the reaction 3 [AlCl3]2(g) + 1/2 [ScI3]2(g) + 6 H2(g) → Al3Sc(s) + 3 AlCl2I(g) + 12 HCl(g) by ωB97M(2) with measured sublimation enthalpies and rev-vdW-DF2's formation energy of the solid (remark: the same calculation in ωB97M-V missed its lab check) -> reaction enthalpy at 298 K 16.59 eV
gas-phase reaction MnCp(CO)2(N2) → MnCp(CO)(N2) + CO by a collision-limit estimate on ωB97M-V//PBE0-D3(BJ) (remark: not checked against measurements; unsure, as CCSD(T) disagrees) -> log₁₀ of the upper-bound high-pressure-limit rate coefficient in s⁻¹ at 200 °C 2.1, log₁₀ of the upper-bound high-pressure-limit rate coefficient in s⁻¹ at 300 °C 5.1, log₁₀ of the upper-bound high-pressure-limit rate coefficient in s⁻¹ at 400 °C 7.1
amorphous InGaZnO4 (cooled at 3 K/ps), O atom (bonded to 2 Ga and 1 Zn at 1.83 to 1.97 Å), defect-free, quenched sample 8 by LAK on r²SCAN geometries (remark: such values missed their lab check; a learned potential made the glass) -> NQCC C_Q for ¹⁷O 4.17 MHz
hydroxylated rutile SnO2(110) (4.7 terminal OH nm⁻², 4.7 bridging OH nm⁻²), reaction O-InMe2* + H2O → O-InMe(OH)* + CH4 (co-reactant's ligand exchange; following O-H* + InMe3 → O-InMe2* + CH4; the grafted In is bonded to one O and one OH of the surface), 1.29 nm² slab cell by RPBE//r²SCAN+rVV10 (remark: not checked against measurements; sensitive to the slab's thickness) -> energy of adsorption before reaction, with negative values for bound states -0.30 eV, reaction energy from separated reactants to separated products -0.90 eV, product-complex energy relative to the separated reactants (products adsorbed, not yet desorbed) -0.82 eV, desorption energy of the gas-phase product -0.08 eV
monoclinic ZrO2 in P21/c, Hg on Zr's site, net spin 0 μB at charge 0 and 1 μB at charge -1, in a metastable form at charge 0 by HSE06 (remark: a lower electronic state was found; one charge is never the lowest (negative U); such barriers missed their lab check, and real ones can be far lower) -> classical electron capture barrier at charge 0 from the configuration coordinate diagram 1.93 eV, electron capture barrier from Marcus theory (initial charge state 0) 2.49 eV
amorphous Al2O3 surface with an OH density of 7.2 nm⁻², butanal adsorbed, lateral cell area: 1.11 nm² by r²SCAN+rVV10 (remark: includes a surface proton's move; one patch of a glass that a learned potential made; the slab has a lower form) -> adsorption-induced change in cell dipole moment, positive with the positive end outward 0.53 e Å, ZPVE contribution to the adsorption energy 0.08 eV, entropy change on adsorption (harmonic approximation, 250 °C, 1 bar) -187 J/(mol K)
Si3Ge (P-4m2) with Te on 12.5% of the Ge sites (1.5×10²¹ cm⁻³), ordered alloy, periodic array of neutral dopants, at the undoped r2SCAN lattice, no spin-orbit coupling by HSE06 on r²SCAN geometries (remark: not checked against measurements) -> doped-to-undoped band velocity ratio at the Fermi surface, corrected for supercell band folding 0.96, Bloch character of the unfolded band at the Fermi energy 70 %, Te character of the band at the Fermi surface 14 %, pre-doping band weight on the replaced atom at E_F 4.4 %
gas-phase dissociation MoCl3(NCMe) → MoCl2(NCMe) + Cl, NCMe: acetonitrile by B2GP-PLYP-D3(BJ)//ωB97X-D3(BJ) (remark: not checked against measurements) -> BDE at 0 K 2.95 eV